DFT results

compound & space group & case & functional & remark & result \\
\hline
W & Im-3m, cubic & vacancy-trapped sulfur, vacancies in equilibrium, under 1 bar each of H2S and H2, if no compound forms & RPBE on rescaled r2SCAN geometries & not checked against measurements & log10 of the sulfur solubility (atoms per host atom) at 100 °C -38.6; log10 of the sulfur solubility (atoms per host atom) at 400 °C -21.9; log10 of the sulfur solubility (atoms per host atom) at 800 °C -14.1 \\
Y-doped polar orthorhombic ZrO$_{2}$ (Pca2₁) with Y on 6.25% of cation sites and charge-compensating vacancies on 1.56% of O sites & - & stress-free, one quasi-random Zr30Y2O63 cell & DFT-PBEsol & - & a-axis lattice constant 5.265 Å; unit-cell parameter b 5.066 Å; c 5.099 Å \\
Σ67 (337)[1-10] symmetric tilt grain boundary in rock-salt TiN & - & - & DFT-r2SCAN & - & maximum interstitial hole radius (hole center to nearest nucleus) 2.00 Å \\
sinoite (Si$_{2}$N$_{2}$O) & - & aluminum-for-silicon substitution (AlSi), charge -1, C1 symmetry, atom: the defect's Al, with 1 O and 3 N as neighbours & DFT-r2SCAN & - & on-site force constant along the stiffest axis (all other atoms fixed) 32.3 eV/Å²; second-largest eigenvalue of the single-atom Hessian (all other atoms frozen) 27.2 eV/Å²; on-site force constant along the softest direction (all other atoms fixed) 25.1 eV/Å² \\
bcc W(110) / 7 atomic planes of N-terminated rock-salt TiN(111) / bcc Mo(110) junction & - & listed from the bottom up, matched at 10:9:10 surface cells, strained by up to 1.1%, close-packed rows parallel & r2SCAN + Landauer transport & this method missed its lab check on sharp joins of pure metals; an idealized interface & AR 2.59 fΩ m²; mean probability of electron backscattering into the lower W for incidence from that side 66.4 %; mean electron reflectivity seen from the upper Mo 75.9 %; G/A (Landauer) 0.2749 ×10¹⁵ S/m² \\
a-Al$_{2}$O$_{3}$ slab with 7.2 surface OH per nm² & - & reaction O-H* + B2H6 → O-B2H5* + H2, 1.11 nm² cell, gas at 10 Pa & transition-state theory on r2SCAN+rVV10 & this method missed its lab check on sticking probabilities; a higher saddle may lie on the way; includes a surface proton's move; one patch of a glass that a learned potential made; other bonds change too; the slab has a lower form & log10 of the site-normalised net rate (s⁻¹) at 150 °C, parallel reactions not considered -1.9; log10 of the site-normalised net rate (s⁻¹) at 250 °C, parallel reactions not considered -1.4; log10 of the site-normalised net rate (s⁻¹) at 350 °C, parallel reactions not considered -1.0; log10 of the site-normalised net rate (s⁻¹) at 450 °C, parallel reactions not considered -0.6 \\
Si–O bond cleavage in SiF$_{3}$-OSiH$_{3}$ (a cluster model of SiO$_{2}$) by NH$_{2}$O⁻ in aqueous solution & - & 3 further explicit waters, etchant at 1 mol/L, associative path & DLPNO-CCSD(T)/CBS//B3LYP-D4 plus ωB97M-V/SMD solvation & this method missed its lab check & G$_{rel}$ of the reactant complex (RC) at 25 °C, with the infinitely separated reactants set to zero 49.4 kJ/mol; G(first intermediate, adduct) − G(separated reactants) at 25 °C -40.2 kJ/mol; relative Gibbs energy of TS2 (Si-O formation and H transfer, 25 °C, separated reactants = 0) -17.7 kJ/mol; Gibbs free energy change from the separated reactants to the second intermediate, an adduct, at 25 °C -78.4 kJ/mol; ΔG(separated reactants → Si-N cleavage TS3) at 25 °C -50.0 kJ/mol; ΔG(INT3, adduct) vs. separated reactants at 25 °C -79.7 kJ/mol \\
shorted FeCAP made of (001)-oriented Pca21 HfO$_{2}$ and Pd(111) electrodes & - & 8 cation planes thick, fcc Pd strained to fit the film, abrupt single-domain model, polarization counted from cubic fluorite & RPBE on r2SCAN+rVV10 geometries & the same calculation in r2SCAN+rVV10 missed its lab check; the electrode is strained by up to 5.3%; an electrode reconstructed; includes any change in the interface's bonding & change in electron Schottky barrier height on polarization reversal (P away from minus toward the electrode) -0.38 eV \\